DFT results

| Compound | System | Functional | Remark | Arrhenius E_des for intact molecular desorption at 250 °C [eV] | log10 of the molecular desorption rate constant in s⁻¹ at 150 °C | log10 of the molecular desorption rate constant in s⁻¹ at 250 °C | log10 of the molecular desorption rate constant in s⁻¹ at 350 °C |
|---|---|---|---|---|---|---|---|
| bare (110) face of tungsten | (diisopropylamino)silane adsorbed on a full inhibitor layer of aniline (bound by aniline → C6H6N* + ½ H2; 2.7 per nm²), less one molecule per cell,, 1.48 nm² cell | transition-state theory on rev-vdW-DF2//r2SCAN+rVV10 | not checked against measurements; with estimated vibrations | 3.34 | -21.1 | -13.5 | -8.3 |